Computed values

HSE06 hybrid DFT gives BaCo₂O₃ in #10 a largest spin moment on one atom of 0.936 μB.

r2SCAN+SOC gives the point defect P_{Si} (site 2 of 3) in a sheet of Ge₂Si₃C₅ (1 in every 12 substituted) a density of states within about 0.4 eV of the Fermi level of 0.101 states/eV per atom.

MS-PBEl predicts that the point defect W_{Zr}[0] in ZrW₂O₈ in #31 (44-atom supercell) has a net spin moment of the cell of 2.002 μB and a largest spin moment on one atom of 1.276 μB.

DFT-LDA gives a (100) film of Mo2CoB2 (about 11 Å thick) a density of states within about 0.2 eV of the Fermi level of 0.713 states/eV per atom.

DFT (PBEsol) predicts that Li₉BiSb₂ in #71 has a formation energy of -0.6 eV per atom.

PET-OMat-S (machine-learned potential) gives a neutral La vacancy in La2Ir3ZnGe4 in C222 (30-atom cell, from the pure elements) a formation energy of 4.0 eV.

DFT (PBEsol) predicts that a slab model of the (100) surface of Pd₂In₃ (approximately 11 Å thick, with Sn on the outermost In sites) has a work function of 4.6 eV.

r2SCAN+SOC predicts that AgPdAl3 in P3m1 has a density of states within about 0.4 eV of the Fermi level of 0.188 states/eV per atom.

HSE12 gives LaYPd₂ in #123 a density of states within about 0.4 eV of the Fermi level of 0.581 states/eV per atom.

DD-r2SCANH gives ZnTiF₆ in #163 a computed widest gap near the Fermi level of 9.445 eV and a computed gap between filled and empty levels of 9.445 eV.

r2SCAN meta-GGA gives the point defect v_{Pt}[0] (next to 6 Cu and 6 Pt) in Pt₃Cu₂ in #83 (30-atom supercell) a mean outward shift of the defect site's first shell of neighbours of -0.049 Å and a largest shift of a host atom of 0.104 Å.

SevenNet-l3i5+D3(BJ) (machine-learned potential) predicts that Ca₂Ag₂Te₂ICl in #12 (remark: doubtful: the cell and its end members may not have kept one structure) has an energy of mixing from CaAgTeI and CaAgTeCl in the R-3m structure of 14.11 meV/atom.

DFT (PBEsol) gives a (112̄0)-oriented Mn₂Fe₅Co surface in #156 (d_slab = 6.1 Å) (remark: doubtful) a density of states within about 0.2 eV of the Fermi level of 1.275 states/eV per atom, a spin polarisation near the Fermi level of 7.77 % and a largest spin moment on one atom of 3.028 μB.

DFT (PBEsol) predicts that a (100)-oriented MnNi₄Ge surface in #12 (d_slab = 15.0 Å) has a surface energy of 2.5 J/m².

DFT (PBEsol) gives MgFeIr₂ in #225 a Poisson's ratio (Hill average) of 0.297, a longitudinal speed of sound in a polycrystal of 4.987 km/s, a transverse speed of sound in a polycrystal of 2.678 km/s and an elastic Debye temperature of 371.9 K.

DFT (PBEsol) predicts that a (112̄0)-oriented La₂NiTiO₆ surface in #148 (d_slab = 11.1 Å) (remark: not the ground state) has a surface energy of 1.1 J/m².

DFT (PBEsol) predicts that a (100)-oriented Cu₂Ru₃O₈ surface in #12 (d_slab = 4.7 Å) has a magnetic moment of 0.1 μB per atom.

r2SCAN meta-GGA gives a slab model of the (110) surface of GdCu₂In (approximately 9 Å thick, with Lu on the outermost Gd sites) a magnetic moment of 0.9 μB per atom.

PET-OMat-S (machine-learned potential) predicts that NaCuAgPS4 in I-4 has a formation energy of -0.5 eV per atom.

HSE06 hybrid DFT predicts that Pd substituting for Rh in Ir5Rh in Amm2 (1 in 6) has a substitution energy of 0.5 eV.

r2SCAN meta-GGA gives CoAl in #156 a lattice constant a of 2.685 Å, a lattice constant c of 12.12 Å, a density of 5.655 g/cm³, a mean distance to the nearest neighbour of 2.466 Å and a shortest distance between two atoms of 2.441 Å. Experimentally, CoAl (Pm-3m) has a density of 6.04 g/cm³.

rVV10 gives Mo₂SSe₂Te in #8 a hole mass (harmonic mean over directions) of 1.153 m_e, a shear modulus (Hill average) of 29.03 GPa, a Young's modulus (Hill average) of 72.11 GPa and a Poisson's ratio (Hill average) of 0.242.

DFT-LDA predicts that a 2D form of SnZnSSe in #160 (1 ML) (remark: doubtful: it includes the strain energy of another functional's geometry) has a formation energy of -0.4 eV per atom.

r2SCAN meta-GGA predicts that the point defect C_{N} (next to 2 Ta, 3 Ti and 1 Zr) in ZrTi₂TaN₄ in #10 (1 in every 16 substituted) has a density of states within about 0.4 eV of the Fermi level of 0.377 states/eV per atom.